## In$_{2}$Ga$_{2}$N$_{3}$Sb in R3m, #160
HSE results
calculated E$_{gap}$: 0.00 eV

## full-Heusler TiFe$_{2}$Ge in Fm-3m, #225, using the TiFe$_{2}$Si cell parameters
r²SCAN results
highest spin moment of any atom: 0.000 Bohr magnetons